## ordered Si₀.₅Ge₀.₅ (Cmc2₁, orthorhombic), As replacing Ge (AsGe) (next to 3 Ge and 1 Si), 1 in 18
OFR2 results
remark: doubtful: it includes the strain energy of another functional's geometry
substitution energy E_sub: 0.4 eV

## Ni₂In₂Bi (P3m1, trigonal), Si replacing Bi (SiBi), 1 in 6
r2SCAN+SOC results
remark: doubtful: it includes the strain energy of another functional's geometry
substitution energy E_sub: -0.9 eV

## W₃CoB₃ (Cmcm, orthorhombic), Mo replacing W (MoW) (15-fold site), 1 in 18
LDA results
remark: doubtful: it includes the strain energy of another functional's geometry
substitution energy E_sub: -0.2 eV

## In2Si2O7 (C2/m), Ga substituting for In, 1 in 8
MS0 results
remark: doubtful: it includes the strain energy of another functional's geometry
substitution energy E_sub: 0.0 eV